Calculated properties

Q: What does PW91 give for Si2GeSn [Pmm2] (remark: doubtful: the gap is so narrow that the bands may be crossed or inverted)?
A: The calculated smallest direct gap is 0.375 eV.

Q: What does DFT-PBEsol give for HfSnO4 [Cmmm] (+3% [010]/[001] shear strain)?
A: The lowest optical phonon at the zone centre (negative if imaginary) is 118.8 cm⁻¹.

Q: What does SevenNet-0 (machine-learned potential) give for CoCuGe2 [Pmn21] (+0.5% equibiaxial strain in (100))?
A: The energy relative to the unstrained cell is 0.101 meV/atom and the mean in-plane stress, positive in tension is 0.232 GPa.

Q: What does TPSS give for CrFe3O6 [R3]?
A: The calculated band gap is 0.45 eV.

Task: estimate the RPBE result for Mo2CoCu [Pmm2] (at a pressure of 8 GPa).
Answer: density of states at the Fermi level 0.914 states/eV per atom and mean Fermi velocity 3.056 10⁵ m/s

When Mg2GeO4 (spinel, Fd-3m) is measured, the optical gap is 5.1 eV (film, spectroscopic ellipsometry).
Q: What does vdW-DF-C09 give for Mg2GeO4 [Fd-3m]?
A: The calculated smallest direct gap is 2.893 eV.

Q: What does PBE+rVV10L give for Hf2TaS3Se3 [P3m1] (-2.4% equibiaxial strain in (0001))?
A: The calculated band gap is 0.00 eV.

Q: What does DFT-PBE give for Nb5O12 [C2] (+1.6% biaxial strain in the (100) plane) (remark: doubtful: the average over energy may be far from the value at the Fermi level itself, and can even change the other way)?
A: The density of states within about 0.4 eV of the Fermi level is 0.265 states/eV per atom.